Calculated properties

Within GGA-PBEsol, a neutral O vacancy (site 1 of 5) in MgZn4O5 (R3m) (30-atom cell) is found to have an average outward displacement of the defect's nearest neighbors of -0.070 Å and a max. displacement of host atoms of 0.275 Å.
Within GGA-PBE, a Vac_As⁰ center in CuAu-I In0.5Al0.5As (+2% biaxial strain in the (001) plane, 32-atom supercell) is found to have an average outward displacement of the defect's nearest neighbors of -0.067 Å and a max. displacement of host atoms of 0.554 Å.
Within GGA-PBE, a neutral Ti vacancy (site 2 of 3) in Ba2SrTi3O9 (P4mm) (30-atom cell) is found to have an average outward displacement of the defect's nearest neighbors of 0.128 Å and a max. displacement of host atoms of 0.468 Å.
Within r2SCAN+D3(BJ), a neutral Te-on-Se antisite in Ga2TeSe (P63mc) (72-atom cell) is found to have an average outward displacement of the defect's nearest neighbors of 0.089 Å and a max. displacement of host atoms of 0.094 Å.
Within GGA-PBE, a Vac_As⁰ center in Ga3AsSb2 (P3m1, trigonal) (cell size N_atoms = 24) is found to have an average outward displacement of the defect's nearest neighbors of -0.182 Å and a max. displacement of host atoms of 0.905 Å.
Within GGA-PBE, a Vac_P⁰ center in InP (cell size N_atoms = 32) is found to have an average outward displacement of the defect's nearest neighbors of -0.212 Å and a max. displacement of host atoms of 0.212 Å.
Within GGA-PBEsol, a Vac_Nb⁰ center in ordered Ta0.5Nb0.5C (P-6m2, hexagonal) (cell size N_atoms = 32) is found to have an average outward displacement of the defect's nearest neighbors of 0.034 Å and a max. displacement of host atoms of 0.097 Å.
Within GGA-PBE, a Vac_N⁰ center in Ta6CN2 (P-31m, trigonal) (cell size N_atoms = 27) is found to have an average outward displacement of the defect's nearest neighbors of -0.005 Å and a max. displacement of host atoms of 0.030 Å.
A Vac_Si⁰ center (next to 2 Ge and 2 Si) in ordered Si0.5Ge0.5 (Cm, monoclinic) (cell size N_atoms = 30) was studied in GGA-PBEsol, where its average outward displacement of the defect's nearest neighbors equals -0.353 Å and its max. displacement of host atoms equals 0.405 Å.
Within GGA-PBE, a Vac_Ge⁰ center (next to 1 Si and 8 Ta) in ordered Ta5Ge1.5Si1.5 (Fmm2, orthorhombic) (cell size N_atoms = 32) is found to have an average outward displacement of the defect's nearest neighbors of -0.084 Å and a max. displacement of host atoms of 0.170 Å.
A Vac_P⁰ center (site 2 of 4) in Al7P4As3 (R3m, rhombohedral) (cell size N_atoms = 42) was studied in GGA-PBE, where its average outward displacement of the defect's nearest neighbors equals -0.210 Å and its max. displacement of host atoms equals 0.491 Å.
A Vac_Sc⁰ center (site 2 of 3) in ordered Sc0.875Al0.125N (Cmmm, orthorhombic) (cell size N_atoms = 32) was studied in DFT-LDA, where its average outward displacement of the defect's nearest neighbors equals 0.126 Å and its max. displacement of host atoms equals 0.195 Å.
Within GGA-PBEsol, a Vac_Pt⁰ center in SnPtS2Te2 (Cm, monoclinic) (cell size N_atoms = 24) is found to have an average outward displacement of the defect's nearest neighbors of -0.122 Å and a max. displacement of host atoms of 2.062 Å.
Within r2SCAN meta-GGA, a Vac_Na⁰ center (next to 4 Bi and 4 Na) in Na3Bi (Fm-3m, cubic) (cell size N_atoms = 32) is found to have an average outward displacement of the defect's nearest neighbors of -0.491 Å and a max. displacement of host atoms of 1.028 Å.
A Vac_Cs⁰ center (site 1 of 2) in Cs2Mg2Br3I3 (P-6m2, hexagonal) (cell size N_atoms = 30) was studied in GGA-PBEsol, where its average outward displacement of the defect's nearest neighbors equals 0.056 Å and its max. displacement of host atoms equals 0.136 Å.
Within rev-vdW-DF2, a neutral V-on-Mo antisite in MoVS4 (P-6m2) (24-atom cell) is found to have an average outward displacement of the defect's nearest neighbors of -0.052 Å and a max. displacement of host atoms of 0.052 Å.
Within r2SCAN meta-GGA, a Vac_Ti⁰ center in LiTi2O4 (I41/amd, tetragonal) (cell size N_atoms = 28) is found to have an average outward displacement of the defect's nearest neighbors of 0.183 Å and a max. displacement of host atoms of 0.251 Å.
Within GGA-PBEsol, a P_Ga⁰ center in GaBP2 (P3m1, trigonal) (cell size N_atoms = 36) is found to have an average outward displacement of the defect's nearest neighbors of 0.034 Å and a max. displacement of host atoms of 0.178 Å.
Within r2SCAN meta-GGA, a neutral Se vacancy in rock-salt SrSe (Fm-3m) (32-atom cell) is found to have an average outward displacement of the defect's nearest neighbors of -0.013 Å and a max. displacement of host atoms of 0.013 Å.
A neutral C vacancy (site 1 of 2) in SnC (P63mc) (32-atom cell) was studied in GGA-PBEsol, where its average outward displacement of the defect's nearest neighbors equals -0.051 Å and its max. displacement of host atoms equals 0.105 Å.
A neutral P-on-As antisite in Ga4AlP3As2 (Cm) (30-atom cell) was studied in GGA-PBE, where its average outward displacement of the defect's nearest neighbors equals -0.068 Å and its max. displacement of host atoms equals 0.076 Å.
A Si_Hf⁰ center (site 2 of 3) in HfSiC2 (P3m1, trigonal) (cell size N_atoms = 36) was studied in r2SCAN meta-GGA, where its average outward displacement of the defect's nearest neighbors equals -0.199 Å and its max. displacement of host atoms equals 0.317 Å.
Within GGA-PBE, a Vac_Hg⁰ center in ordered HgS0.5Te0.5 (P-4m2, tetragonal) (-0.5% biaxial strain in the (001) plane, 32-atom supercell) is found to have an average outward displacement of the defect's nearest neighbors of -0.194 Å and a max. displacement of host atoms of 0.394 Å.
Within r2SCAN meta-GGA, a Vac_F⁰ center (next to 6 Cs) in ordered Cs0.75Rb0.25F (Pm-3m, cubic) (cell size N_atoms = 32) is found to have an average outward displacement of the defect's nearest neighbors of 0.081 Å and a max. displacement of host atoms of 0.081 Å.